Calculated properties

1. InSe₃ (P1, #1): r2SCAN meta-GGA computed Kane parameter E_p for the transition across the lowest direct bandgap 0.12 eV
2. TaGa₃ (I4/mmm, #139), wavelength: 2880, thickness: 10: r²SCAN, for the best-conducting or the mean polarisation (remark: above a zero of ε1 at 0.43 eV that is too damped to count) lowest plasmon energy ħω_p (highest-conductivity or averaged polarization) 16.04 eV
3. Hf₂NbC₃ (Immm, #71): r2SCAN meta-GGA magnetization M 0.00 μB per atom
4. Hf₃GeC (Cmcm, #63): r2SCAN meta-GGA formation energy from the elements -0.87 eV/atom
5. ilmenite-type CuVO₃ (R3̄, #148): r²SCAN+rVV10 formation energy from the elements -1.97 eV/atom
6. Hg₈In(111̄) surface (C2/m, #12): r²SCAN+rVV10 specific surface energy 0.49 J m⁻²
7. Zn₂NCl (Pna2₁, #33): r2SCAN meta-GGA formation energy from the elements -0.65 eV/atom
8. Nb₄ZnSi (P4/mcc, #124): linear response in r²SCAN electron-phonon coupling strength 0.55
9. CuNbO3F (P-1): r²SCAN+U bulk modulus K 94 GPa
10. Mo3Te3Se (R-3): r²SCAN+rVV10 formation energy from the elements -0.36 eV/atom
11. InSiS₃ (P3̄1m, #162): HSE06 hybrid DFT computed direct band gap 2.93 eV
12. KZnBe₃F₉ (P6̄c2, #188): HSE06 hybrid DFT computed VBM–CBM gap 8.82 eV
13. ZrNbCu (P4/nmm, #129): r2SCAN meta-GGA formation energy from the elements -0.07 eV/atom
14. Mg₂Si₃O₈ (C2/m, #12): r²SCAN+rVV10 density ρ 3.72 g cm⁻³, energy relative to competing phases 108 meV/atom, cohesive energy (E_coh) 6.14 eV/atom
15. Ga₄GeSb₂Te (I4̄2m, #121): Boltzmann equation in the hybrid HSE06 ratio of coherences' conductivity κ_C to total lattice thermal conductivity at room temperature (Boltzmann equation, HSE06) 0.70 %, max/min LTC anisotropy at room temperature (DFT-HSE06 + BTE) 1.12, min. principal κ_L (300 K, BTE, HSE06) 12.01 W/(m K), mean ratio of phonon linewidth to phonon frequency at room temperature from the Boltzmann equation with HSE06 force constants 0.73 %, Tr(κ_ph)/3 at room temperature at the HSE06 level 12.99 W/(m K)
16. InI₇ (P1̄, #2): r²SCAN+rVV10 density ρ 5.07 g cm⁻³, cohesive energy (E_coh) 1.88 eV/atom
17. γ-titanium monohydride (P4₂/mmc, #131): r2SCAN meta-GGA formation energy from the elements -0.42 eV/atom
18. olivine cadmium orthogermanate: r2SCAN meta-GGA a-axis lattice thermal conductivity at room temperature (r2SCAN, phonon BTE) 2.44 W/(m K), κ_lat,b (300 K, BTE, r2SCAN) 4.10 W/(m K), c-axis phonon thermal conductivity κ_ph at room temperature (Boltzmann transport equation, r²SCAN meta-GGA) 4.82 W/(m K), Λ_50 at room temperature (phonon BTE, r2SCAN) 48.8 nm, lattice contribution to the thermal conductivity at room temperature (directional average, single isotope per element, r2SCAN + BTE) 3.85 W/(m K), 4-phonon to total scattering rate ratio for heat-carrying modes (phonon BTE, r2SCAN, 300 K) 8.1 %
19. LiZrSe2 (P-3m1): r²SCAN+rVV10 formation energy from the elements -1.56 eV/atom
20. Rh₄Pd₂In₂C (I4/mmm, #139): r2SCAN meta-GGA V/N 14.5 Å³ per atom
21. ordered Mg₀.₁₂₅Zn₀.₈₇₅Se (C2, #5): G₀W₀@r²SCAN, before the exciton computed G0W0 band gap without excitonic effects 2.90 eV
22. CuCd₂AlS₄(103) surface (I4̄, #82): r2SCAN meta-GGA specific surface energy 0.63 J m⁻²
23. Ba₂WO₅ (Pnma, #62): HSE06 hybrid DFT formation energy from the elements -2.73 eV/atom
24. MnSnF4 (P-1): r²SCAN+U magnetization M 0.00 μB per atom
25. RaTi2O5 (C2), (010) surface: r2SCAN meta-GGA specific surface energy 0.86 J m⁻²
26. LiMnTiO₄ (P4₃22, #95): r2SCAN meta-GGA maximum magnetic moment on an individual atom 3.22 Bohr magnetons, saturation magnetisation μ_0M_s 0.00 T, min(E_non-FM) − E_FM -29 meV per magnetic atom
27. Fe₁₃Co₃(111) surface (Pm3̄m, #221): r2SCAN meta-GGA specific surface energy 2.84 J m⁻²
28. Fe2TiGa (Fm-3m): Meep, on r²SCAN wire-grid extinction ratio (ER) at λ = 365 nm 33.1 dB, WGP transmission T (λ = 365 nm) 66 %
29. geikielite (MgTiO3) (R-3): G₀W₀@r²SCAN, with spin-orbit coupling where it matters, at 300 K DOS mass of holes m_dh from G0W0 quasiparticle bands 15.97 m₀
30. CuTaO₃F (P1̄, #2): r²SCAN+U V/N 11.5 Å³ per atom
31. InGaSnO5 (P2/m): HSE06 hybrid DFT formation energy from the elements -1.75 eV/atom
32. Mg₃NiO₄ (R3̄m, #166): HSE06 hybrid DFT V/N 9.2 Å³ per atom